Simulation summary

At the optB88-vdW//rev-vdW-DF2 level, the reaction HCOOH* → HCO* + OH* on Rh(211) precovered with 1.7 (MeCp) per nm² (1.78 nm² cell) (remark: the same calculation in rev-vdW-DF2 missed its lab check on clean surfaces' barriers; the layer has a lower arrangement that the search missed) shows an activation energy from the adsorbed reactant of 0.52 eV. At the RPBE//rev-vdW-DF2 level, the reaction Ru(Me-amd)2(CO)2* → Ru(Me-amd)(CO)2* + Me-amd* on Ru(10-15) precovered with 5.9 CH3 per nm² (1.69 nm² cell, Me-amd: N,N'-dimethylacetamidinate) (remark: the layer rearranges into a higher form than its reference, and a lower one may exist; the search may have missed a lower arrangement of the layer; the reactant is unbound in this method, so this means little; the top lies below the separated reactants or products) shows an activation energy from the adsorbed reactant of -0.05 eV.